1. rutile IrO<sub>2</sub> (100)/hexagonal MoTe<sub>2</sub> (0001) junction: r2SCAN+rVV10 d<sub>min</sub> (film–substrate) 2.66 Å, interfacial dipole 1.57 eV